DFT results

VPt₂Zn (space group I4/mmm) | r²SCAN | net magnetic moment μ: 0.00 μ_B/atom
CaGa₂N₂ (space group R3̄m) | r²SCAN | net magnetic moment μ: 0.00 μ_B/atom
BiB₂O₃F₃ (space group P1) | r²SCAN | net magnetic moment μ: 0.00 μ_B/atom
TlF (space group P4/nmm) | PBE | net magnetic moment μ: 0.00 μ_B/atom
LuCu₃BeS₄ (space group Cc) | r²SCAN | net magnetic moment μ: 0.00 μ_B/atom
Lu₂Sc₅Cr₃N₁₀ (space group C2) | HSE06+D3 | net magnetic moment μ: 0.00 μ_B/atom
Rb₂Gd₄Pd₂O₉ (space group C2/m) | r²SCAN | net magnetic moment μ: 0.00 μ_B/atom
Y₂Cu₁₇ (space group R3̄m) | r²SCAN | net magnetic moment μ: 0.00 μ_B/atom
ilmenite-type CoTiO₃ | PBE | net magnetic moment μ: 0.00 μ_B/atom
Li2CuCl4 (space group C2/m) | r2SCAN+rVV10 | net magnetic moment μ: 0.00 μ_B/atom
H₂S₂ (space group P2₁) | r2SCAN+D4 | net magnetic moment μ: 0.00 μ_B/atom
Ta₃FeC₃ (space group P4/nmm) | r²SCAN | net magnetic moment μ: 0.00 μ_B/atom
Ni₇B₂C (space group Cmc2₁) | r²SCAN | net magnetic moment μ: 0.00 μ_B/atom
Ca₁₆Pd₃SnO₂₄ (space group P1̄) | r²SCAN | net magnetic moment μ: 0.00 μ_B/atom
Cs₂InSbI₆ (space group Fm3̄m) | r2SCAN+rVV10 | net magnetic moment μ: 0.00 μ_B/atom
ordered Ta₀.₅Nb₀.₅S₂ (space group P6̄m2) | r2SCAN+rVV10 | net magnetic moment μ: 0.00 μ_B/atom
Mg₂BeN₂ (space group I4/mmm) | r2SCAN+rVV10 | net magnetic moment μ: 0.00 μ_B/atom
KAu₃(CN)₄ (space group R3̄m) | r²SCAN | net magnetic moment μ: 0.00 μ_B/atom
Cs₁₀Cu₉Br₆Cl₁₄ (space group Cmm2) | r²SCAN | net magnetic moment μ: 0.00 μ_B/atom
LiYO₂ (space group R3̄m) | r²SCAN | net magnetic moment μ: 0.00 μ_B/atom
KCuScSe₃ (space group Cmcm) | r²SCAN | net magnetic moment μ: 0.00 μ_B/atom
CsRaInTe₃ (space group Cmcm) | PBE | net magnetic moment μ: 0.00 μ_B/atom
TlGaSn2Se6 (space group P1) | r²SCAN | net magnetic moment μ: 0.00 μ_B/atom
LiThAs (space group I4/mmm) | r²SCAN | net magnetic moment μ: 0.00 μ_B/atom
Cs2FeO(PO4) (space group Pmn21) | r2SCAN+U | net magnetic moment μ: 0.00 μ_B/atom
RuBe₃ (space group Pm3̄m) | r²SCAN | net magnetic moment μ: 0.00 μ_B/atom
WMn₄B₅ (space group I4₁/a) | r²SCAN | net magnetic moment μ: 0.94 μ_B/atom
CoNi (space group P4/nmm) | r²SCAN | net magnetic moment μ: 1.29 μ_B/atom; vs lab value: Co0.5Ni0.5 (alloy, Fm-3m): saturation moment per atom 1.14 μB
InBr₃ (space group P6₃/mmc) | HSE06+D3 | net magnetic moment μ: 0.00 μ_B/atom
SbSICl8 (space group C2/m) | r2SCAN+D4 | net magnetic moment μ: 0.00 μ_B/atom
Fe₃O₄ (space group C2/m) | HSE06 | net magnetic moment μ: 0.57 μ_B/atom; vs lab value: Fe3O4 (magnetite): saturation moment per atom 0.586 μB (saturation moment per formula unit, 0 K)
Mg2TiB4O (space group R-3m) | PBE | net magnetic moment μ: 0.00 μ_B/atom